single-layer SnS-type SnSiSe$_2$ with upper Si/Se and lower Sn/Se atoms, polar initial guess, then relaxed / DFT-r2SCAN (remark: not checked against measurements; the polarization's branch is taken from another method; another form is lower than the polar one) / in-plane electric polarisation (P_2D): 509 pC/m / effective charge per metal atom averaged over the polar displacement: 4.2 e